Within DFT-r2SCAN, nitrogen replacing silicon at the interface between PtSi(110) and Si(111) (1.3×10¹⁴ per cm²) (remark: another sort of site lies lower; an idealized interface; this method failed its lab check) is found to have an energy of the Si-site substitutional defect in the first atomic layer on the PtSi side, relative to the primary interface site of 0.00 eV, a substitutional impurity energy on the platinum site in the second atomic plane of PtSi, referenced to the principal interface site of -1.02 eV, an E_rel (Si site, PtSi interior, main interface site = 0) of 3.35 eV and an E_rel (Pt site, PtSi interior, main interface site = 0) of 0.09 eV.
Zn in place of Al or Ga at the interface of Al0.5Ga0.5As on GaAs(001) (1.56×10¹⁴ per cm²) was studied in DFT-HSE06, where its E_rel (Ga site, GaAs interior, main interface site = 0) equals -0.03 eV, its impurity energy on the Ga sublattice in the fourth atomic plane of GaAs, referenced to the principal interfacial site equals 0.00 eV, its substitutional impurity energy on the gallium site in the second atomic plane of GaAs, referenced to the principal interface site equals 0.03 eV and its E_rel (Ga site, Al₀.₅Ga₀.₅As interior, main interface site = 0) equals 0.12 eV.
Within DFT-r2SCAN, zinc occupying germanium or silicon sites at the interface of silicon grown on (001)-oriented Si₀.₇₅Ge₀.₂₅ (1.66×10¹⁴ per cm²) (remark: the alloy is an ordered stand-in) is found to have an E_rel (Si site, Si₀.₇₅Ge₀.₂₅ interior, main interface site = 0) of 0.03 eV, an E_rel (Ge site, Si₀.₇₅Ge₀.₂₅ interior, main interface site = 0) of 0.06 eV, a relative energy (Si-site substitution in the 6th Si₀.₇₅Ge₀.₂₅ atomic layer vs. main interfacial site) of -0.02 eV, a relative energy ΔE at the substitutional Ge site in the third atomic layer of Si₀.₇₅Ge₀.₂₅ (main interface site taken as zero) of 0.08 eV, a relative energy ΔE at the substitutional Si site in the third atomic layer of Si₀.₇₅Ge₀.₂₅ (main interface site taken as zero) of 0.00 eV and a substitutional impurity energy on the silicon site in the second atomic plane of Si₀.₇₅Ge₀.₂₅, referenced to the principal interface site of 0.02 eV.
Within DFT-HSE06, Sn in place of Ga at the interface of Au(001) on β-Ga2O3(100) (2.83×10¹⁴ per cm²) (remark: a lone dopant may differ; an idealized interface; the same calculation in r2SCAN failed its lab check on Si and Ge) is found to have a substitutional impurity energy on the Ga site in bulk β-Ga₂O₃, relative to the main interface site of 1.64 eV, a relative energy of the impurity on the Ga site in the fourth β-Ga₂O₃ atomic layer, referenced to the main interface site of 2.43 eV and a ΔE(X_Ga, 1st atomic layer of β-Ga₂O₃) vs. main interface site of 0.00 eV.
Within DFT-HSE06, the Cd-for-Ga or Cd-for-In substitution at the heterointerface of In₀.₅Ga₀.₅As on (001)-oriented InP (1.43×10¹⁴ per cm²) is found to have an E_rel (In site, InP interior, main interface site = 0) of 0.25 eV, an energy of the In-site substitutional defect in the first atomic layer on the InP side, relative to the primary interface site of 0.03 eV, a substitutional impurity energy on the gallium site in the second atomic plane of In₀.₅Ga₀.₅As, referenced to the principal interface site of 0.00 eV and an E_rel (Ga site, In₀.₅Ga₀.₅As interior, main interface site = 0) of -0.07 eV.
Within DFT-r2SCAN, gallium substituted for germanium or silicon at the interface of Si₀.₅Ge₀.₅ grown on Si(111) (1.95×10¹⁴ per cm²) (remark: the alloy is an ordered stand-in) is found to have an energy of the substitutional solute deep inside the Si region, relative to the primary interface site of 0.26 eV, a substitutional dopant energy in the sixth silicon atomic layer from the interface, referenced to the primary interface site of 0.25 eV, a dopant energy on the Si lattice site in the third Si atomic layer from the interface, relative to the primary interface site of 0.23 eV, an energy on the substitutional site in the first atomic layer of Si relative to the main interface site of 0.13 eV, an energy of the Si-site substitutional defect in the first atomic layer on the Si₀.₅Ge₀.₅ side, relative to the primary interface site of 0.02 eV and a substitutional impurity energy on the germanium site in the second atomic plane of Si₀.₅Ge₀.₅, referenced to the principal interface site of 0.03 eV.
Sb in place of Si at the interface of MoSi2(110) on Si(111) (1.95×10¹⁴ per cm²) was studied in DFT-HSE06 (remark: the contact is strongly strained; an idealized interface; the same calculation in r2SCAN failed its lab check), where its energy of the substitutional solute deep inside the Si region, relative to the primary interface site equals 0.93 eV, its dopant energy on the Si lattice site in the third Si atomic layer from the interface, relative to the primary interface site equals 0.76 eV, its energy of the Si-site substitutional defect in the first atomic layer on the MoSi₂ side, relative to the primary interface site equals 0.00 eV and its E_rel (Si site, MoSi₂ interior, main interface site = 0) equals 2.40 eV.
Within DFT-HSE06, sulfur substituted for phosphorus at the interface of In₀.₅Al₀.₅P grown on In₀.₅Ga₀.₅P(001) (1.55×10¹⁴ per cm²) is found to have an E_rel (P site, In₀.₅Ga₀.₅P interior, main interface site = 0) of 0.01 eV, an energy of the P-site substitutional defect in the first atomic layer on the In₀.₅Ga₀.₅P side, relative to the primary interface site of 0.02 eV, a substitutional impurity energy on the phosphorus site in the second atomic plane of In₀.₅Al₀.₅P, referenced to the principal interface site of 0.00 eV and an E_rel (P site, In₀.₅Al₀.₅P interior, main interface site = 0) of 0.00 eV.
Pt(311) contact on GaN(101̄0) with N replaced by Sb at the interface (2.02×10¹⁴ per cm²) was studied in DFT-r2SCAN (remark: a nearly equal site gives another shift; a lone dopant may differ; an idealized interface; this method failed its lab check on Si and Ge), where its E_rel (N site, GaN interior, main interface site = 0) equals 6.40 eV, its relative energy (N-site substitution in the 6th GaN atomic layer vs. main interfacial site) equals 6.39 eV, its relative energy ΔE at the substitutional N site in the third atomic layer of GaN (main interface site taken as zero) equals 4.38 eV, its substitutional impurity energy on the nitrogen site in the second atomic plane of GaN, referenced to the principal interface site equals 3.09 eV and its substitutional site energy on the N site at the interface, relative to the main interface site equals 0.00 eV.
NiSi(001)/Si(001) interface with B substituted for Si (1.12×10¹⁴ per cm²) was studied in DFT-HSE06 (remark: another sort of site lies lower; the contact is strongly strained; an idealized interface; the same calculation in r2SCAN failed its lab check), where its energy of the substitutional solute deep inside the Si region, relative to the primary interface site equals 1.08 eV, its dopant energy on the Si lattice site in the third Si atomic layer from the interface, relative to the primary interface site equals 0.58 eV, its relative energy of the interface interstitial (main interface site as zero) equals -0.02 eV, its energy on the substitutional site in the first atomic layer of Si relative to the main interface site equals 0.00 eV and its E_rel (Si site, NiSi interior, main interface site = 0) equals 1.68 eV.
phosphorus substituted for nitrogen at the interface of Al₀.₂₅Ga₀.₇₅N grown on GaN(0001) (2.85×10¹⁴ per cm²) was studied in DFT-r2SCAN, where its E_rel (N site, GaN interior, main interface site = 0) equals 0.02 eV, its relative energy (N-site substitution in the 6th GaN atomic layer vs. main interfacial site) equals 0.02 eV, its impurity energy on the N sublattice in the fourth atomic plane of GaN, referenced to the principal interfacial site equals 0.00 eV, its substitutional impurity energy on the nitrogen site in the second atomic plane of GaN, referenced to the principal interface site equals 0.01 eV, its energy of the N-site substitutional defect in the first atomic layer on the Al₀.₂₅Ga₀.₇₅N side, relative to the primary interface site equals 0.10 eV and its E_rel (N site, Al₀.₂₅Ga₀.₇₅N interior, main interface site = 0) equals 0.35 eV.
Hf in place of Ni at the interface of NiSi(100) on Si(111) (1.3×10¹⁴ per cm²) was studied in DFT-r2SCAN (remark: another sort of site lies lower; the contact is strongly strained; an idealized interface; this method failed its lab check), where its E_rel (Si site, NiSi interior, main interface site = 0) equals 0.64 eV.
Within DFT-r2SCAN, As substituting for Si at the C54-TiSi₂(111)/Si(001) interface (1.12×10¹⁴ per cm²) (remark: an idealized interface; this method failed its lab check) is found to have an energy of the substitutional solute deep inside the Si region, relative to the primary interface site of 0.85 eV, an energy at the substitutional site in the seventh Si atomic layer relative to the main interface site of 0.76 eV, a dopant energy on the Si lattice site in the third Si atomic layer from the interface, relative to the primary interface site of 0.40 eV, an energy on the substitutional site in the first atomic layer of Si relative to the main interface site of 0.04 eV, a ΔE(X_Si, layer 2 of C54-TiSi₂), referenced to the main interface site of 0.00 eV and a site energy of the impurity at a bulk Si lattice site in C54-phase TiSi₂ with respect to the main interface site of 0.35 eV.
Within DFT-r2SCAN, B substituting for Si at the sevenfold-coordinated CoSi₂(001)/Si(001) interface (1.69×10¹⁴ per cm²) (remark: another sort of site lies lower; the contact is strongly strained; an idealized interface; this method failed its lab check) is found to have an E_rel (Co site, CoSi₂ interior, main interface site = 0) of -0.25 eV and an E_rel (Si site, CoSi₂ interior, main interface site = 0) of 1.29 eV.
sulfur replacing silicon at the interface between PtSi(110) and Si(111) (1.3×10¹⁴ per cm²) was studied in DFT-r2SCAN (remark: another sort of site lies lower; an idealized interface; this method failed its lab check), where its relative energy of the interface interstitial (main interface site as zero) equals -0.32 eV, its energy of the Si-site substitutional defect in the first atomic layer on the PtSi side, relative to the primary interface site equals 0.00 eV, its E_rel (Si site, PtSi interior, main interface site = 0) equals 2.48 eV and its E_rel (Pt site, PtSi interior, main interface site = 0) equals 2.47 eV.
Ti_Ni at the NiSi(010)/Si(001) interface (1.69×10¹⁴ per cm²) was studied in DFT-HSE06 (remark: another sort of site lies lower; an idealized interface; the same calculation in r2SCAN failed its lab check), where its substitutional impurity energy on the nickel site in the second atomic plane of NiSi, referenced to the principal interface site equals 0.00 eV, its relative energy ΔE at the substitutional Si site in the third atomic layer of NiSi (main interface site taken as zero) equals 0.02 eV and its E_rel (Ni site, NiSi interior, main interface site = 0) equals 1.09 eV.
Zr in place of Ti at the interface of Ti5Si3(10-11) on Si(001) (1.69×10¹⁴ per cm²) was studied in DFT-HSE06 (remark: the contact is strongly strained; an idealized interface; the same calculation in r2SCAN failed its lab check), where its energy of the Ti-site substitutional defect in the first atomic layer on the Ti₅Si₃ side, relative to the primary interface site equals 0.00 eV and its E_rel (Ti site, Ti₅Si₃ interior, main interface site = 0) equals 0.31 eV.
Within DFT-r2SCAN, nitrogen substituted for germanium or silicon at the interface of Si₀.₅Ge₀.₅ grown on Si(111) (1.95×10¹⁴ per cm²) (remark: another sort of site lies lower; the alloy is an ordered stand-in) is found to have an E(interstitial in Si interior) − E(main interface site) of 0.25 eV, an energy of the substitutional solute deep inside the Si region, relative to the primary interface site of 0.17 eV, a substitutional dopant energy in the sixth silicon atomic layer from the interface, referenced to the primary interface site of 0.17 eV, a dopant energy on the Si lattice site in the third Si atomic layer from the interface, relative to the primary interface site of 0.13 eV, an energy at the substitutional site in the second Si atomic layer relative to the main interface site of 0.06 eV and an energy on the substitutional site in the first atomic layer of Si relative to the main interface site of 0.17 eV.
Within DFT-HSE06, CoSi₂(001)/Si(001) interface with 1/2 ML of Co and Ge substituted for Si (1.69×10¹⁴ per cm²) (remark: the contact is strongly strained; an idealized interface; the same calculation in r2SCAN failed its lab check) is found to have an energy of the substitutional solute deep inside the Si region, relative to the primary interface site of 0.02 eV, a dopant energy on the Si lattice site in the third Si atomic layer from the interface, relative to the primary interface site of 0.00 eV, an energy at the substitutional site in the second Si atomic layer relative to the main interface site of 0.01 eV and an E_rel (Si site, CoSi₂ interior, main interface site = 0) of 0.61 eV.
Within DFT-r2SCAN, the Ge/Si₀.₂₅Ge₀.₇₅(001) heterojunction with an interfacial Ge or Si atom replaced by Sb (1.59×10¹⁴ per cm²) (remark: the alloy is an ordered stand-in) is found to have an E_rel (Ge site, Si₀.₂₅Ge₀.₇₅ interior, main interface site = 0) of -0.01 eV, an E_rel (Si site, Si₀.₂₅Ge₀.₇₅ interior, main interface site = 0) of 0.02 eV, a relative energy (Si-site substitution in the 6th Si₀.₂₅Ge₀.₇₅ atomic layer vs. main interfacial site) of 0.02 eV, a relative energy ΔE at the substitutional Ge site in the third atomic layer of Si₀.₂₅Ge₀.₇₅ (main interface site taken as zero) of 0.00 eV, a substitutional impurity energy on the germanium site in the second atomic plane of Si₀.₂₅Ge₀.₇₅, referenced to the principal interface site of 0.01 eV and an energy of the Ge-site substitutional defect in the first atomic layer on the Si₀.₂₅Ge₀.₇₅ side, relative to the primary interface site of 0.03 eV.
Sn in place of Ge or Si at the interface of PtSi(110) on Si0.5Ge0.5(111) (1.25×10¹⁴ per cm²) was studied in DFT-r2SCAN (remark: an idealized interface; this method failed its lab check), where its E_rel (Si site, Si₀.₅Ge₀.₅ interior, main interface site = 0) equals 0.40 eV, its E_rel (Ge site, Si₀.₅Ge₀.₅ interior, main interface site = 0) equals 0.43 eV, its relative energy (Si-site substitution in the 6th Si₀.₅Ge₀.₅ atomic layer vs. main interfacial site) equals 0.37 eV, its relative energy ΔE at the substitutional Si site in the third atomic layer of Si₀.₅Ge₀.₅ (main interface site taken as zero) equals 0.21 eV, its energy of the Ge-site substitutional defect in the first atomic layer on the Si₀.₅Ge₀.₅ side, relative to the primary interface site equals 0.16 eV and its energy of the Si-site substitutional defect in the first atomic layer on the Si₀.₅Ge₀.₅ side, relative to the primary interface site equals 0.12 eV.
phosphorus replacing germanium at the interface between PtGe₂(100) and Ge(001) (1.55×10¹⁴ per cm²) was studied in DFT-HSE06 (remark: the contact is strongly strained; a lone dopant may differ; an idealized interface; the same calculation in r2SCAN failed its lab check), where its energy of the substitutional solute deep inside the Ge region, relative to the primary interface site equals 1.17 eV, its dopant energy on the Ge lattice site in the third Ge atomic layer from the interface, relative to the primary interface site equals 0.49 eV, its energy of the Ge-site substitutional defect in the first atomic layer on the PtGe₂ side, relative to the primary interface site equals 0.00 eV and its E_rel (Ge site, PtGe₂ interior, main interface site = 0) equals 0.24 eV.
C in place of Ge or Si at the interface of Ti5Si3(0001) on Si0.5Ge0.5(111) (1.88×10¹⁴ per cm²) was studied in DFT-r2SCAN (remark: another sort of site lies lower; the contact is strongly strained; a lone dopant may differ; an idealized interface; this method failed its lab check), where its energy change on moving from the main interface site to an interstitial site in the interior of Ti₅Si₃ equals -1.23 eV and its E_rel (Si site, Ti₅Si₃ interior, main interface site = 0) equals 3.37 eV.
As on the shared Ge/Si sublattice at the interface of PtSi(110) with Si₀.₅Ge₀.₅(111) (1.25×10¹⁴ per cm²) was studied in DFT-r2SCAN (remark: a nearly equal site gives another shift; a lone dopant may differ; an idealized interface; this method failed its lab check), where its E_rel (Ge site, Si₀.₅Ge₀.₅ interior, main interface site = 0) equals 0.88 eV, its E_rel (Si site, Si₀.₅Ge₀.₅ interior, main interface site = 0) equals 0.93 eV, its relative energy (Ge-site substitution in the 6th Si₀.₅Ge₀.₅ atomic layer vs. main interfacial site) equals 0.65 eV, its relative energy ΔE at the substitutional Ge site in the third atomic layer of Si₀.₅Ge₀.₅ (main interface site taken as zero) equals 0.33 eV, its energy of the Si-site substitutional defect in the first atomic layer on the Si₀.₅Ge₀.₅ side, relative to the primary interface site equals 0.02 eV and its energy of the Ge-site substitutional defect in the first atomic layer on the Si₀.₅Ge₀.₅ side, relative to the primary interface site equals 0.00 eV.
H as an interstitial at the interface of AlAs on GaAs(001) (1.56×10¹⁴ per cm²) was studied in DFT-HSE06 (remark: a nearly equal site gives another shift), where its energy change on moving from the main interface site to an interstitial site in the interior of GaAs equals 0.10 eV, its relative energy of the interface interstitial (main interface site as zero) equals 0.00 eV and its energy change on moving from the main interface site to an interstitial site in the interior of AlAs equals -0.03 eV.
Within DFT-HSE06, selenium replacing silicon at the interface between NiSi(101) and Si(111) (1.95×10¹⁴ per cm²) (remark: an idealized interface; the same calculation in r2SCAN failed its lab check) is found to have an energy of the substitutional solute deep inside the Si region, relative to the primary interface site of 2.80 eV, a dopant energy on the Si lattice site in the third Si atomic layer from the interface, relative to the primary interface site of 2.01 eV, an energy of the Si-site substitutional defect in the first atomic layer on the NiSi side, relative to the primary interface site of 0.00 eV and an E_rel (Si site, NiSi interior, main interface site = 0) of 2.41 eV.
Within DFT-r2SCAN, interstitial H at the type-A CoSi₂(111)/Si(111) interface (1.95×10¹⁴ per cm²) (remark: the contact is strongly strained; an idealized interface; this method failed its lab check) is found to have an E(interstitial in Si interior) − E(main interface site) of 0.83 eV, a relative energy of the interface interstitial (main interface site as zero) of 0.00 eV and an energy change on moving from the main interface site to an interstitial site in the interior of CoSi₂ of -0.01 eV.
Within DFT-HSE06, Co_Ni at the NiSi(101)/Si(111) interface (1.95×10¹⁴ per cm²) (remark: an idealized interface; the same calculation in r2SCAN failed its lab check) is found to have a substitutional impurity energy on the nickel site in the second atomic plane of NiSi, referenced to the principal interface site of 0.00 eV and an E_rel (Ni site, NiSi interior, main interface site = 0) of 0.17 eV.
Within DFT-r2SCAN, β-Si₃N₄/Si(111) interface with interstitial H (1.95×10¹⁴ per cm²) (remark: energies inside the insulator are largely the cost of charging the slab; an idealized interface; this method failed its lab check) is found to have an E(interstitial in Si interior) − E(main interface site) of 1.75 eV, a relative energy of the interface interstitial (main interface site as zero) of 0.00 eV and a relative energy of the interstitial in the interior of β-Si₃N₄, with the main interface site set to zero of 2.44 eV.
In_Si substitutional defect at the Si(110)/C49-TiSi₂(021) interface (1.19×10¹⁴ per cm²) was studied in DFT-r2SCAN (remark: the contact is strongly strained; a lone dopant may differ; an idealized interface; this method failed its lab check), where its energy of the substitutional solute deep inside the Si region, relative to the primary interface site equals 1.47 eV, its substitutional impurity energy in the fifth atomic plane of silicon, referenced to the principal interfacial site equals 1.33 eV, its dopant energy on the Si lattice site in the third Si atomic layer from the interface, relative to the primary interface site equals 1.02 eV, its energy on the substitutional site in the first atomic layer of Si relative to the main interface site equals 0.00 eV and its ΔE(X_Si, bulk C49-TiSi₂), referenced to the main interface site equals 1.00 eV.
phosphorus replacing silicon at the interface between NiSi(101) and Si(111) (1.95×10¹⁴ per cm²) was studied in DFT-HSE06 (remark: an idealized interface; the same calculation in r2SCAN failed its lab check), where its energy of the substitutional solute deep inside the Si region, relative to the primary interface site equals 1.39 eV, its dopant energy on the Si lattice site in the third Si atomic layer from the interface, relative to the primary interface site equals 1.10 eV, its energy of the Si-site substitutional defect in the first atomic layer on the NiSi side, relative to the primary interface site equals 0.00 eV and its E_rel (Si site, NiSi interior, main interface site = 0) equals 1.11 eV.
Te_Si substitutional defect at the Si(110)/C49-TiSi₂(021) interface (1.19×10¹⁴ per cm²) was studied in DFT-r2SCAN (remark: the contact is strongly strained; an idealized interface; this method failed its lab check), where its energy of the substitutional solute deep inside the Si region, relative to the primary interface site equals 2.46 eV, its substitutional impurity energy in the fifth atomic plane of silicon, referenced to the principal interfacial site equals 2.33 eV, its dopant energy on the Si lattice site in the third Si atomic layer from the interface, relative to the primary interface site equals 1.44 eV, its energy on the substitutional site in the first atomic layer of Si relative to the main interface site equals 0.00 eV, its E(X_Si, second atomic layer, C49-TiSi₂) − E(main interface site) equals 0.44 eV and its ΔE(X_Si, bulk C49-TiSi₂), referenced to the main interface site equals 2.00 eV.